As measured, unstrained Sb2S3 (Pnma) has a density of 4.64 g/cm³ (288 to 298 K). Calculations on Sb2S3 (antimony trisulfide) [P21/c, No. 14] (-0.8% biaxial strain in the (010) plane) with r2SCAN+D3(BJ) yield a length of lattice vector a of 4.218 Å, a cell length b of 9.862 Å, a cell parameter along the c axis of 13.05 Å, a ρ_calc of 4.378 g/cm^3, a ⟨dNN⟩ of 2.464 Å and a minimum first-shell coordination distance d_min of Sb of 2.433 Å.

With r2SCAN, we obtain for Cu2Li3 [Fmmm, No. 69] a length of lattice vector a of 3.773 Å, a cell length b of 3.772 Å, a cell parameter along the c axis of 20.74 Å, a ρ_calc of 3.329 g/cm^3, a ⟨dNN⟩ of 2.583 Å and a mean bond length at the Li site for 12-fold coordination of 2.878 Å.

Calculations on RuTaN [P4/nmm, No. 129] with r2SCAN yield a length of lattice vector a of 3.005 Å, a cell parameter along the c axis of 7.937 Å, a ρ_calc of 13.72 g/cm^3, a ⟨dNN⟩ of 2.134 Å and a nearest-neighbor distance averaged over Ru atoms of 2.121 Å.

Calculations on ZnZrF6 (zinc hexafluorozirconate) [R-3, No. 148] (-1.6% uniaxial strain along [0001]) with PBEsol yield a length of lattice vector a of 5.714 Å, a cell parameter along the c axis of 13.72 Å, a ρ_calc of 3.474 g/cm^3, a ⟨dNN⟩ of 2.007 Å, a minimum first-shell coordination distance d_min of Zr of 2.006 Å and a first-shell Zr bond distance (max.) of 2.006 Å.

Calculations on VTe2 (vanadium ditelluride) [P-6m2, No. 187] with r2SCAN+rVV10 yield a length of lattice vector a of 3.604 Å, a cell parameter along the c axis of 21.64 Å, a ρ_calc of 6.264 g/cm^3, a ⟨dNN⟩ of 2.708 Å, a minimum first-shell coordination distance d_min of V of 2.708 Å and a first-shell V bond distance (max.) of 2.709 Å.

With HSE06, we obtain for InHCl [I4/mmm, No. 139] (remark: doubtful: two programs disagree under PBEsol) a length of lattice vector a of 4.447 Å, a cell parameter along the c axis of 18.63 Å, a ⟨dNN⟩ of 2.119 Å and a minimum first-shell coordination distance d_min of Cl of 2.806 Å.

With HSE06, we obtain for Pb2BaTe3 [Immm, No. 71] a length of lattice vector a of 4.724 Å, a cell length b of 6.713 Å, a cell parameter along the c axis of 14.27 Å, a ρ_calc of 6.860 g/cm^3, a ⟨dNN⟩ of 3.280 Å and a mean bond length at the Ba site for 6-fold coordination of 3.433 Å.

Calculations on ordered Sc0.25Al0.75N [R3m, No. 160] with r2SCAN yield a length of lattice vector a of 3.166 Å, a cell parameter along the c axis of 31.48 Å, a ρ_calc of 3.316 g/cm^3, a ⟨dNN⟩ of 1.913 Å, a minimum first-shell coordination distance d_min of Al of 1.887 Å and a first-shell Al bond distance (max.) of 1.928 Å.